Computed values

## Y6WO12(10-11)/SiO2(101) [I-42d] junction
r2SCAN+rVV10 results
shortest film–substrate distance: 1.60 Å

## VIr3(110)/ScVO4(101) junction
r2SCAN+rVV10 results
shortest film–substrate distance: 1.89 Å
potential step due to the interface dipole: 0.67 eV

## VB2(10-11)/Cr2O3(10-11) junction
r2SCAN+rVV10 results
shortest film–substrate distance: 1.43 Å
potential step due to the interface dipole: -0.03 eV

## Nb4N5(100)/Zn2V2O7(111) junction
r2SCAN+rVV10 results
shortest film–substrate distance: 1.96 Å
potential step due to the interface dipole: -2.19 eV

## P6/mmm NbAu2(11-20) on P3121 Se(10-10)
r2SCAN+rVV10 results
shortest film–substrate distance: 2.52 Å
potential step due to the interface dipole: 0.19 eV

## Pa(110)/hexagonal CdS(0001)A junction
r2SCAN+rVV10 results
shortest film–substrate distance: 2.55 Å
potential step due to the interface dipole: -0.49 eV

## Ba3SnO(111)/ZrMo2O8(20-1) junction
r2SCAN+rVV10 results
shortest film–substrate distance: 2.29 Å
potential step due to the interface dipole: -2.95 eV

## ScB2(10-11)/Zr2N2S(0001) junction
r2SCAN+rVV10 results
shortest film–substrate distance: 1.47 Å
potential step due to the interface dipole: -0.43 eV

## NiAl(110)/ZnGeAs2(110) junction
r2SCAN+rVV10 results
shortest film–substrate distance: 2.41 Å
potential step due to the interface dipole: 0.38 eV

## Al(100)/InGaAs2(112) [zincblende (110)] junction
r2SCAN+rVV10 results
shortest film–substrate distance: 2.48 Å
potential step due to the interface dipole: -0.03 eV

## WB2(0001)/PtS2(0001) junction
r2SCAN+rVV10 results
shortest film–substrate distance: 2.40 Å
potential step due to the interface dipole: -0.59 eV

## GdSb(100)/MgSe(100) junction
r2SCAN+rVV10 results
shortest film–substrate distance: 3.13 Å
potential step due to the interface dipole: 0.24 eV

## MnIr(112)/CaPtO3(110) junction
r2SCAN+rVV10 results
shortest film–substrate distance: 1.78 Å
potential step due to the interface dipole: -0.89 eV

## YIr2(100)/RbI(100) junction
r2SCAN+rVV10 results
shortest film–substrate distance: 3.08 Å
potential step due to the interface dipole: 0.64 eV

## P-62m Pd2Si(0001) on F-43m BP(111)B
r2SCAN+rVV10 results
shortest film–substrate distance: 2.16 Å
potential step due to the interface dipole: -0.79 eV

## SrSn2As2(0001)/Te2O5(001) junction
r2SCAN+rVV10 results
shortest film–substrate distance: 2.12 Å
potential step due to the interface dipole: -1.54 eV

## P4/mmm TiAl(001) on R-3 CrCl3(0001)
r2SCAN+rVV10 results
shortest film–substrate distance: 2.42 Å

## RuAl(100)/cubic GaN(100) junction
r2SCAN+rVV10 results
shortest film–substrate distance: 1.93 Å
potential step due to the interface dipole: -2.83 eV

## Cu3Au(100)/Nb2Se9(001) junction
r2SCAN+rVV10 results
shortest film–substrate distance: 2.35 Å
potential step due to the interface dipole: -0.65 eV

## Pmn21 WTe2(001) on I41/a HfGeO4(112)
r2SCAN+rVV10 results
shortest film–substrate distance: 2.92 Å
potential step due to the interface dipole: -0.90 eV

## Ni3Ge(110)/cubic HfO2(110) junction
r2SCAN+rVV10 results
shortest film–substrate distance: 1.91 Å
potential step due to the interface dipole: 1.08 eV

## P4/mmm TiAlN2(001) [rock salt (100)] on P4/nmm ThOTe(001)
r2SCAN+rVV10 results
shortest film–substrate distance: 2.92 Å
potential step due to the interface dipole: -2.84 eV

## Pnma Ni2Si(100) on P42/nmc HfO2(001)
r2SCAN+rVV10 results
shortest film–substrate distance: 1.87 Å
potential step due to the interface dipole: 0.41 eV

## ZrN(100)/HfSiO4(110) junction
r2SCAN+rVV10 results
shortest film–substrate distance: 2.21 Å
potential step due to the interface dipole: -1.87 eV